DFT results

Task: estimate the r²SCAN+rVV10 result for Rb3Y4Sb3S12 (P-1, #2).
Answer: mean atomic volume 27 A^3/atom

Task: estimate the r²SCAN result for Ba2YbSbO6 (Fm-3m, #225).
Answer: calculated band-gap energy 0.9 eV